First-principles data

[r2SCAN+rVV10] C16H14N2O6S2 (P21/c): mean Bader charge (C) = 0.14 e, mean Bader charge (H) = 0.16 e, mean Bader charge (O) = -1.32 e, mean Bader charge (N) = -1.42 e, mean Bader charge (S) = 3.15 e
[r2SCAN] monoclinic WNb₁₂O₃₃: field gradient Vzz (W) = 18.8 ×10²¹ V/m², field gradient's asymmetry (W) = 0.14
[r2SCAN] TiPd2Cu (I4/mmm): nearest neighbours (Pd–Cu) = 2.69 Å, nearest neighbours (Ti–Pd) = 2.69 Å
[r2SCAN] InPtNiMn (#216) (remark: elastically unstable): elastic constant (C11) = 112 GPa, elastic constant (C12) = 176 GPa, elastic constant (C44) = 77.2 GPa
[r2SCAN] Zn₅Pt₄Ni (#123): resistivity times mean free path along worst axis = 12.2 ×10⁻¹⁶ Ω m²
[r2SCAN+U+rVV10] VSr₃Br₈ (#21): mean Bader charge (Sr) = 1.59 e, mean Bader charge (V) = 1.36 e, mean Bader charge (Br) = -0.76 e
[r2SCAN+rVV10] InTl₂LiCl₆ (#225): electron density of states mass = 0.55 m_e, effective density of conduction states at 300 K = 1e+19 per cm³, distance to the next conduction band = 3.02 eV, hole mass = 1.7 m_e, hole density of states mass = 8.1 m_e, effective density of valence states at 300 K = 5.8e+20 per cm³
[r2SCAN] PdIrZrMg (#216): nearest neighbours (Mg–Ir) = 2.79 Å, nearest neighbours (Mg–Pd) = 2.79 Å, nearest neighbours (Zr–Ir) = 2.79 Å
[r2SCAN] ZnCaSi (#194): colour CIELAB (L*) = 80, colour CIELAB (a*) = -4, colour CIELAB (b*) = 12, colour CIELAB (C*) = 13
[r2SCAN] Co₂Fe₅ (#139): states at the Fermi level = 0.35 per eV per atom
[r2SCAN] GaRuFe₂ (#216): elastic constant (C11) = 216 GPa, elastic constant (C12) = 187 GPa, elastic constant (C44) = 104 GPa
[r2SCAN] NiZr₂As (#11): resistivity times mean free path along worst axis = 41.7 ×10⁻¹⁶ Ω m²